According to ωB97M-V//ωB97X-D3(BJ), the gas-phase dissociation TiCpMe3 → TiCpMe2 + CH3 (remark: not checked against measurements) has a bond dissociation energy at 0 K of 2.28 eV.
At the B2GP-PLYP-D3(BJ)//ωB97X-D3(BJ) level, the gas-phase dissociation InMe(NMe2) → InMe + NMe2 (remark: not checked against measurements) shows a bond dissociation energy at 0 K of 1.06 eV.
At the CCSD(T)//ωB97X-D3(BJ) level, the gas-phase dissociation AlH2(iBu) → AlH(iBu) + H (remark: not checked against measurements) shows a bond dissociation energy at 0 K of 3.60 eV.
According to CCSD(T)//ωB97X-D3(BJ), the gas-phase bond fission of SnH₂F₂ yielding SnH₂F + F (remark: not checked against measurements) has a bond dissociation energy at 0 K of 5.12 eV.
At the ωB97M-V//ωB97X-D3(BJ) level, the gas-phase dissociation GaMe → Ga + CH3 (remark: not checked against measurements) shows a bond dissociation energy at 0 K of 2.67 eV.
According to B2GP-PLYP-D3(BJ)//ωB97X-D3(BJ), the gas-phase dissociation RhCp(C2H4)2 → RhCp(C2H4) + C2H4 (remark: not checked against measurements) has a bond dissociation energy at 0 K of 1.88 eV.
According to B2GP-PLYP-D3(BJ)//ωB97X-D3(BJ), the gas-phase dissociation SnCl3(OAc) → SnCl2(OAc) + Cl (remark: not checked against measurements) has a bond dissociation energy at 0 K of 3.47 eV.
According to B2GP-PLYP-D3(BJ)//ωB97X-D3(BJ), the gas-phase dissociation SeH(tBu) → SeH + tBu (remark: not checked against measurements) has a bond dissociation energy at 0 K of 2.49 eV.
According to ωB97M-V//ωB97X-D3(BJ), the gas-phase bond fission of NbI₃ yielding NbI₂ + I (remark: not checked against measurements) has a bond dissociation energy at 0 K of 2.83 eV.
At the ωB97M-V//ωB97X-D3(BJ) level, the gas-phase dissociation SnH2Me2 → SnHMe2 + H (remark: not checked against measurements) shows a bond dissociation energy at 0 K of 3.24 eV.
At the ωB97M-V//ωB97X-D3(BJ) level, the gas-phase bond fission of AlF₂I yielding AlFI + F (remark: not checked against measurements) shows a bond dissociation energy at 0 K of 6.55 eV.
According to CCSD(T)//ωB97X-D3(BJ), the gas-phase bond fission of SnH₂Br yielding SnHBr + H (remark: not checked against measurements) has a bond dissociation energy at 0 K of 1.56 eV.